{"formula": "4H-SiC", "case": "Al_Si-Al_Si pair, 4H polytype, charge 0, spin 1, on the quasi-cubic site of Si and the quasi-cubic site of Si, about Cs symmetry, nucleus: Si with 4 C at 1.86 to 1.89 Å, 3.57 Å from the atom with the most spin, mean of 2 alike", "xc": "HSE06 hybrid DFT", "remark": "the ground state is unsure; probably depends on the cell's size", "atomic spin population (Voronoi partitioning) [electrons]": 0.000, "atomic s spin population ρ_s (PAW sphere) [electrons]": -0.002, "site-projected net spin of p character (PAW sphere) [electrons]": -0.002, "N_d↑ − N_d↓ in the atom's PAW sphere [electrons]": 0.005}
{"formula": "interstitial B at the coincidence interface of C54 TiSi2(001) with N-terminated TiN(111)", "case": "one solute atom per 1.38 nm², matched at 7:19 surface cells, rotated by 4.2°, TiN strained by -3.1% and -3.6%, with a the shortest axis and c the longest", "xc": "RPBE", "remark": "the same calculation in r2SCAN missed its lab check; an idealized interface, with no sites tried inside the TiN; may depend strongly on the coverage; the host has moments that may be an artifact; the conductor would break within itself first; the fracture surfaces are metastable", "Δ(2γ_int) per solute atom in the Rice-Wang model, solute on the TiN fracture surface (negative = embrittling) [eV]": -2.40}
{"formula": "reaction Sc(Me-amd)Cp2* → Sc(Me-amd)(Cp)* + (Cp)* on Sc/Si-terminated ScSi(010) (axes c < a < b)", "case": "Me-amd: N,N'-dimethylacetamidinate", "xc": "RPBE//rev-vdW-DF2", "remark": "an adsorbate's ring lies on the surface, and has nearly left its metal; the top lies below the separated reactants or products", "energy barrier for the surface reaction from the adsorbed initial state [eV]": -0.04}
{"formula": "gaseous ZnCl2(py)", "case": "name: dichloro(pyridine)zinc", "xc": "binary-encounter-Bethe (BEB) theory on Hartree-Fock orbitals with an ωB97M-V threshold", "remark": "this method missed its lab check", "peak total electron-impact ionisation cross-section [Å²]": 20.2}
{"formula": "In-Ga-O in the amorphous phase (In:Ga at. ratio 2:1)", "case": "In atom (bonded to 6 O; 3.06 Å from the defect) at interstitial H (charge -1; as a hydroxyl; nearest metals In at 2.4 Å, Ga at 2.4 Å, In at 2.6 Å, In at 2.6 Å and In at 3.1 Å)", "xc": "HSE06 on r²SCAN geometries", "remark": "such values missed their lab check, which had only other elements; a learned potential made the glass; metals trap two of the electrons, and in HSE06 such forms are almost never as stable as charge +1; includes a lasting rearrangement of the glass", "indium-115 quadrupolar coupling C_Q [MHz]": 142}
{"formula": "Ga-Zn-O in the amorphous phase (Ga:Zn at. ratio 2:1)", "case": "Ga atom (bonded to 4 O; 2.90 Å from the defect) at interstitial H (charge +1; as a hydroxyl; nearest metals Zn at 2.4 Å, Ga at 2.5 Å, Ga at 2.8 Å, Ga at 2.8 Å and Ga at 2.9 Å)", "xc": "r2SCAN meta-GGA", "remark": "not checked against measurements; a learned potential made the glass; includes a lasting rearrangement of the glass; without the cell's charged background, about 0.2 eV higher per unit of positive charge; with the core hole its sign may differ", "ΔE_B(Ga 1s, initial state) with respect to the pristine-film Ga average [eV]": 0.49, "initial-state Ga 1s core-level shift (CLS) from the same atom's binding energy in the pristine structure [eV]": 0.18}
{"formula": "isolated Br atom on a free-standing pristine graphene sheet", "case": "at the saddle point for passage through the sheet", "xc": "r²SCAN+rVV10", "remark": "bonds of the sheet break open", "distance to the membrane center plane [Å]": 1.25, "Bader charge on Br [e]": 0.33, "magnetic moment on Br within the projector augmented-wave sphere [μ_B]": 0.03, "minimum interatomic distance d_min between guest bromine and the sheet's carbon [Å]": 1.95, "displacement of the most displaced sheet atom [Å]": 2.61, "membrane deformation energy [eV]": 15.31}
{"formula": "h-BN", "sg": "P6_3/mmc", "case": "C_B-Mg_B pair, defect charge 0, lattice constants taken from experiment", "xc": "r2SCAN meta-GGA", "Bader charge of one B atom 3.0 Å from the defect center [e]": 2.21, "Bader charge of one N atom 3.0 Å from the defect center [e]": -1.86, "Bader charge of one N atom 3.1 Å from the defect center [e]": -2.27, "Bader charge of one B atom 3.1 Å from the defect center [e]": 2.22, "Bader charge of one B atom 3.4 Å from the defect center [e]": 2.22, "q_Bader(B) averaged over 2 atoms 3.7 Å from the defect center [e]": 2.21}